C2H6Zn (P21/c) was studied in DD-r²SCANH, where its calculated band gap E$_g$ equals 7.02 eV.
hexagonal vanadium digermanide (#180) (under biaxial strain of -1% in the (0001) plane) was studied in DFT (r2SCAN), where its strain perpendicular to the (0001) plane equals 0.372 %.
Within SOGGA, orthorhombic Al$_8$Ni$_2$Rh$_4$PtIr (#44) is found to have a formation enthalpy of -0.91 eV per atom.
rhombohedral In$_2$ZnAg (#166) (+2.4% biaxial strain in (0001), no Poisson relaxation) was studied in DFT (r2SCAN) (remark: doubtful), where its mean magnitude of the group velocity on the Fermi surface equals 9.644 10⁵ m/s.
Within DFT (r2SCAN), Rh2NiAl4 (R-3m) (-4.5% biaxial strain in the (0001) plane, other dimensions held) is found to have a N(E) within ~0.2 eV of E$_F$ of 0.230 states/eV per atom, an energy relative to the unstrained structure of 80.95 meV/atom and a mean in-plane stress σ$_∥$ (positive = tensile) of -22.65 GPa.
rhombohedral Pd$_6$S (#166) was studied in PET-OMat-S (machine-learned potential), where its volume equals 15.2 Å³ per atom.
Within DFT (PBEsol), cubic MnMgF$_6$ (#225) (spiral magnetic structure, 90° turn angle) is found to have a highest spin moment of any atom of 2.312 Bohr magnetons and an energy relative to the ferromagnetically initialized state of -2.321 meV per Mn atom.
Pb3STeSe (C2/m) was studied in DFT (PBEsol), where its calculated minimum direct band gap equals 0.305 eV.
Within PET-OMat-S (machine-learned potential), cubic Au$_7$Zr (#225) (remark: without LO-TO splitting) is found to have a highest-frequency Γ mode without LO–TO splitting of 160 1/cm.
Within DFT (r2SCAN), orthorhombic ordered Cu$_2$Cd$_{0.5}$Hg$_{0.5}$Cl$_4$ (#38) is found to have a formation enthalpy of -0.74 eV per atom.
tetragonal Ga$_2$AuRh$_4$Fe (#123) (under biaxial strain of +1.5% in the (001) plane) was studied in DFT (PBEsol), where its volume equals 13.9 Å³ per atom.
CoNi2 (C2/m) (-1% uniaxial strain along [010]) was studied in DFT (PBEsol), where its N(E) within ~0.2 eV of E$_F$ equals 1.063 states/eV per atom, its spin polarization ratio near the Fermi energy equals -71.01 %, its highest spin moment of any atom equals 1.657 Bohr magnetons, its energy relative to the unstrained structure equals 0.646 meV/atom and its σ$_{uniaxial}$ (tensile > 0) equals -1.946 GPa.